Computed values

Q: What does linear response in r2SCAN give for Ho3Tl4 [R-3]?
A: The r2SCAN electron-phonon coupling strength is 0.89.

Q: What does r2SCAN+rVV10 give for the (21-31) surface of Ca3Ga2O6 [R-3m] (remark: perhaps lowered by a distortion)?
A: The surface energy σ is 1.01 J/m2.

Task: estimate the HSE06 result for Sc2SiTe [P63/mmc] (temperature: 300, grain: 20).
Answer: proportion of heat-carrying phonon scattering due to 4-phonon interactions at 300 K (Peierls-Boltzmann equation, HSE06 hybrid functional) 6.1 % and phonon mean-free-path at a normalised accumulated thermal conductivity of 0.5 at 300 K (Peierls–Boltzmann equation, HSE06) 33.8 nm

Task: estimate the r2SCAN+rVV10 result for monoclinic bismuth titanium niobate [P21].
Answer: K_0 88 GPa

Task: estimate the r²SCAN result for monoclinic K2CdSnO4 [C2].
Answer: D_calc 4.34 g/cm3 and decomposition energy (negative if stable) 44 meV per atom

Task: estimate the r²SCAN result for monoclinic MgTi2O2(PO4)2 [P21/c].
Answer: r2SCAN phonon thermal conductivity in the a direction at 300 K from Boltzmann transport theory 6.05 W/(m K), lattice contribution to the thermal conductivity along b at 300 K (Boltzmann transport, r2SCAN meta-GGA) 5.46 W/(m K), lattice contribution to the c-axis thermal conductivity at 300 K from Boltzmann transport theory at the r2SCAN level 5.46 W/(m K), cutoff MFP giving half of the total lattice thermal conductivity at 300 K by the BTE with the r2SCAN meta-GGA 27.6 nm, r2SCAN-BTE orientationally averaged lattice thermal conductivity at 300 K in the isotopically pure limit 5.83 W/(m K) and four-phonon (4ph) share of scattering among the phonons responsible for heat transport at 300 K from the Peierls–Boltzmann equation in r2SCAN 8.0 %

Q: What does r²SCAN give for tetragonal Ti4NbIn3 [I4/mmm]?
A: The root mean square Fermi velocity is 2.37 10⁵ m/s, the ħω_p,a is 2.15 eV, the plasma frequency ω_p along b is 2.15 eV and the ħω_p,c is 1.48 eV.

Task: estimate the r2SCAN+rVV10 result for monoclinic Sb3Te2S2 [C2/m].
Answer: volume 29.6 Å^3/atom

Q: What does r2SCAN+rVV10 give for monoclinic ZnBe2Te3 [Cc]?
A: The net spin moment is 0.00 μB per atom.

Q: What does r²SCAN give for Ta2Au [P42/mnm]?
A: The root mean square Fermi velocity is 2.35 10⁵ m/s, the ħω_p,a is 1.83 eV, the plasma frequency ω_p along b is 1.83 eV and the ħω_p,c is 3.61 eV.

Task: estimate the r²SCAN result for orthorhombic Ag3PSe4 [Pmn21].
Answer: low-frequency dielectric constant 11.3

Task: estimate the r²SCAN result for rhombohedral PaCF [R-3m].
Answer: K_0 158 GPa

Q: What does perturbation theory (r2SCAN) give for tetragonal BaSr2AlO4F [I4/mcm]?
A: The high-frequency dielectric constant used as input to AMSET is 3.3.

Q: What does the Bethe-Salpeter equation for an X-ray absorption spectrum (on r2SCAN's bands) give for TiW2O8 [C2/c] (remark: at one of O's 4 sites)?
A: The Bethe–Salpeter O 1s photoabsorption cross section at the lowest-energy peak is 2.29 Mb.

Task: estimate the r2SCAN+rVV10 result for triclinic AuBr2 [P-1].
Answer: volume 28.3 Å^3/atom

Task: estimate the r2SCAN, from the optical spectrum result for orthorhombic Sc4O [Cmce].
Answer: Drude plasma frequency 2.21 eV